Calculated properties

RPBE//rev-vdW-DF2 gives the reaction Rh(CH2CHCHCH)(Cp)* → Rh(Cp)* + CH2CHCHCH* on Rh(100) (remark: this method puts whole depositions too far uphill; an adsorbate's ring lies on the surface, and has nearly left its metal) a reaction energy (each species adsorbed separately) of -0.90 eV. r²SCAN predicts that an O atom (bonded to 1 In and 2 Ga; 2.84 Å from the defect) at an O vacancy (charge 0; the missing O was bonded to 3 Ga; nearest metals Ga at 1.2 Å, Ga at 1.7 Å, Ga at 3.0 Å, Zn at 3.1 Å and Ga at 3.5 Å) in amorphous In-Ga-Zn oxide (In:Ga:Zn = 1:4:1) (remark: not checked against measurements; a learned potential made the glass; with the core hole its sign may differ) has an initial-state O 1s binding-energy shift (relative to its element's mean in the defect-free film) of 0.38 eV and an initial-state O 1s binding-energy shift (relative to the same atom without the defect) of 0.08 eV. r2SCAN+rVV10//rev-vdW-DF2 predicts that the reaction Ni(dmap)2* → Ni(dmap)* + dmap* on Ni/Si-terminated NiSi(111) precovered with 13.0 Si per nm² (1.54 nm² cell, dmap: 1-dimethylamino-2-propoxide) (remark: the same calculation in rev-vdW-DF2 missed its lab check on clean surfaces' barriers; the search may have missed a lower arrangement of the layer; the clean surface was searched harder than the layer; it binds differently on the clean surface; the clean surface's cell may differ in width) has an energy of the transition state less that on the clean surface, both relative to the gas of 2.97 eV. harmonic transition-state theory on r2SCAN+rVV10//rev-vdW-DF2 gives the reaction Mo((CH3)3CN)2(N(CH3)2)2* → Mo((CH3)3CN)(N(CH3)2)2* + (CH3)3CN* on Mo(321) precovered with 7.8 H per nm² (1.67 nm² cell) (remark: the same calculation in rev-vdW-DF2 missed its lab check on clean surfaces' barriers; may be too fast, as any rise to the separated fragments isn't counted) a log10 of the forward rate constant in s⁻¹ (200 °C) of 10.9, a log10 of the forward rate constant in s⁻¹ (300 °C) of 11.3, a log10 of the forward rate constant in s⁻¹ (400 °C) of 11.6 and a log10 of the reaction probability per collision from the gas (300 °C, if the layer doesn't block it) of 0.0. DD-r2SCAN + one-dimensional multiphonon theory with HSE06 coupling gives a Cl substitutional on O (ClO) in cuprite (cuprous oxide) (total magnetic moment 0 μB for q = +1 and 1 μB for q = 0) (remark: it has rearranged away from the named sites; one charge is never the lowest (negative U); one vibration describes it poorly; from an extrapolated curve; other routes probably dominate; such values missed their lab check badly, and real capture can be far faster) a direct multiphonon capture cross-section at 300 K (electron capture at charge +1) of 2.9e-16 cm². HISS predicts that Au on Si's site next to Se on Si's site in diamond cubic Si (Fd-3m) (net spin 1 μB at charge 0 and 0 μB at charge -1) (remark: from an extrapolated curve; such barriers missed their lab check, and real ones can be far lower) has a classical capture barrier from the configuration-coordinate curves (hole capture at charge -1) of 1.56 eV. r2SCAN+rVV10 predicts that Sc-V co-doped Pbcn HfO2 (9.38 cat.% Sc, 9.38 cat.% V) (cell and ions relaxed to zero stress, single Hf26Sc3V3O64 SQS cell) (remark: not checked against measurements) has an energy relative to the polar Pca21 phase of 22.9 meV per formula unit. HSE gives an N vacancy near the interface of Si3N4 on GaN(1-100) (3.5 Å into the amorphous Si3N4 from interface 2, at a site bonded to 3 Si) (remark: one site in one model; a metastable level; the defect moves or rebonds away from this site; this method missed its lab check) a transition level above valence band of GaN (0/-1) of 2.79 eV, a transition level below conduction band of GaN (0/-1) of 0.42 eV, a transition level above valence band of amorphous Si3N4 (0/-1) of 1.84 eV and a transition level below conduction band of amorphous Si3N4 (0/-1) of 2.60 eV. r²SCAN gives a Zn atom (bonded to 4 O at 1.93 to 1.99 Å) in amorphous Ga-Zn oxide (Ga:Zn = 1:5) (defect-free, quenched sample 3) (remark: such values missed their lab check; a learned potential made the glass; the sign means little, as η is near 1) a quadrupole coupling C_Q of ⁶⁷Zn of 14.0 MHz and a field-gradient asymmetry η of 0.93. HSE predicts that O_i point defect near the interface of a-HfO2 on a-InGaZnO4 (layer: amorphous HfO2, distance from interface 2: 5.5 Å, bonded atoms: 2 Hf + 1 O (charge +2), 3 Hf (charge -2)) (remark: one site in one model; the defect moves or rebonds away from this site; not converged with the cell's size; this method missed its lab check; includes rebonding) has a mass-weighted displacement ΔQ between the charge states (0/-2) of 17.5 amu^½ Å. r²SCAN gives O_i point defect near the interface of a-Al2O3 on a-In3GaZn2O8 (layer: amorphous Al2O3, distance from interface 1: 5.6 Å, bonded atoms: 1 Al + 1 O (charge 0), 3 Al (charge -2)) (remark: one site in one model; the defect moves or rebonds away from this site; its depth differs with its charge; the same calculation in HSE06 missed its lab check) an effective correlation energy U (charge -1) of 0.11 eV. HISS predicts that a vacancy of Y in cubic Y2O3 (Ia-3) (on the Y site with 6 O neighbours at a mean 2.28 Å, net spin 2 μB at charge +1 and 1 μB at charge 0) (remark: this method missed its lab check) has a transition level above valence band (+1/0) of 1.53 eV and a transition level below conduction band (+1/0) of 4.89 eV. HSE06 band edges on the r2SCAN+rVV10 line-up predicts that a short-circuited Pt(001)/BaTiO3(001)/Pt(001) capacitor with a tetragonal P4mm film (17 cation planes, BaO-terminated, fcc Pt strained to the film, abrupt single-domain model, Pb in place of all the outermost cations at the top interface, polarized toward the top interface) (remark: this method missed its lab check) has an electron barrier (interface that the polarization points away from) of 1.04 eV, an electron barrier (interface that the polarization points toward) of 0.99 eV, a hole barrier (interface that the polarization points away from) of 2.30 eV and a hole barrier (interface that the polarization points toward) of 2.35 eV. DD-r2SCAN predicts that an aluminum–nitrogen divacancy (VAl–VN) in wurtzite aluminum nitride (P6_3mc) (net spin moment: 1 μB for charge +3, 0 μB for charge +2, metastable defect configuration for charge +2) (remark: the spin is unsure; may be a broken-symmetry spin state; such values missed their lab check) has a vertical emission energy if radiative (electron capture at charge +3) of 4.91 eV, a vertical photoionization energy (electron release from charge +2) of 6.46 eV, a vertical emission energy if radiative (hole capture at charge +2) of 0.19 eV and a vertical photoionization energy (hole release from charge +3) of 1.74 eV. rev-vdW-DF2 predicts that the fragmentation of surface-bound Al(CH3)2Cl into Al(CH3)Cl and CH3 adsorbates on Al-terminated Al3Ta(110) after preadsorption of 8.6 × 10¹⁴ Cl atoms/cm² (surface cell area 1.4 nm²) (remark: this method missed its lab check on clean surfaces' barriers; the surface itself rearranges; an adsorbed state may be short-lived; the layer has a lower arrangement that the search missed; may include a further rebuilding of the surface; no saddle, and the path may rise further; the reactant is unbound in this method, so this means little) has an energy of the proposed path's top above the adsorbed reactant of 0.07 eV. r2SCAN+rVV10 predicts that the reaction Ba* + 2 F* + 2 HCOOH(g) → Ba vacancy + Ba(HCOO)2(g) + 2 HF(g) at a top Ba atom (originally bonded to 7 F) on BaF2(111) surface (1.48 nm² surface cell) (remark: this method missed its lab check on which materials etch) has an overall reaction energy per atom removed of 5.59 eV. r²SCAN predicts that a Ga atom (bonded to 4 O; 3.32 Å from the defect) at an O vacancy holding two H (charge 0; as two H on metals; the missing O was bonded to 3 In and 1 Ga; nearest metals In at 1.9 Å, In at 2.1 Å, Ga at 2.4 Å, In at 2.5 Å and In at 3.9 Å) in amorphous In-Ga oxide (In:Ga = 1:1) (remark: such values missed their lab check; a learned potential made the glass) has a quadrupole coupling C_Q of ⁷¹Ga of -26.0 MHz and a field-gradient asymmetry η of 0.49. r2SCAN with HSE06 band edges predicts that a La substitutional on Ta (LaTa) in orthorhombic tantalum(V) nitride (8f position, 6-fold N coordination at mean distance 2.09 Å, chemical potentials vs the elements: La -2.82 eV, Ta -1.68 eV) (remark: not checked against measurements) has a formation energy with Fermi level at valence band top (charge +4) of 1.08 eV. PBEsol on HSE06 geometries predicts that the Fe-H pair (Fe_Ga–H_i) in β-gallium oxide (charge 0, spin 2, on the Ga site with 6 O at a mean 2.00 Å, about C1 symmetry, nucleus: H with 1 O at 0.99 Å, part of the defect, 3.01 Å from the atom with the most spin) has an isotropic ¹H hyperfine coupling a of 1.67 MHz, an axial ¹H hyperfine coupling b (A∥ = a + 2b) of 2.91 MHz and a net spin on the atom (in its Voronoi cell) of 0.005 electrons. rev-vdW-DF2//r2SCAN+rVV10 predicts that Sn(NMe2)4 adsorbed on fluorinated anatase TiO2(101), with 5.2 terminal F and 5.2 bridging F per nm² (not dissociated, surface concentration 0.86E14 cm-2) (remark: not checked against measurements; the gap nearly closes, so it's sensitive to the cell and method; at best metastable, as a reacted form is lower in r2SCAN+rVV10) has an adsorption energy (negative if bound) of -1.20 eV. ωB97X-D3(BJ) predicts that the saddle point for the gas-phase Pt(CH3)(OH)(CO)2 + H2O → Pt(OH)2(CO)2 + CH4 protonolysis reaction (on the singlet potential energy surface) has a H-C distance (forming bond) of 1.38 Å and a H-C Mayer bond order (forming bond) of 0.47. HISS gives a N substitutional on S (NS) in tungstenite (tungsten disulfide) (P6_3/mmc) (total magnetic moment 1 μB for q = 0 and 0 μB for q = -1) (remark: from an extrapolated curve; such barriers missed their lab check, and real ones can be far lower) a classical capture barrier from the configuration-coordinate curves (hole capture at charge -1) of 0.29 eV. PBEsol ΔSCF on r2SCAN+rVV10 geometries gives a Sr atom (in C10H15Sr; bonded to 5 C, and to 4 O of the surface) of reacted Sr(C5Me5)2 (split into C10H15Sr (on O) and C10H16 (with H from the slab, with no bond to the surface)) on α-cristobalite SiO2(101) with 4.9 single silanols per nm² (coverage 0.61 per nm²) (remark: its lab check passed, but had no case like this; its calibration, in a metal, may not carry over; other products may be lower) a core-level Sr 3d5/2 binding energy (from the vacuum level of the adsorbate-free surface, calibrated to one measured line) of 138.48 eV. optB88-vdW//rev-vdW-DF2 predicts that the reaction H2* + Cl* → HCl* + H* on Si-terminated IrSi(011) (axes b < a < c) precovered with 8.9 Cl per nm² (surface cell area 1.57 nm²) (remark: the same calculation in rev-vdW-DF2 missed its lab check on clean surfaces' barriers) has an activation barrier from the separately adsorbed reactants of 0.83 eV and a reverse activation barrier from the separately adsorbed products of 1.07 eV.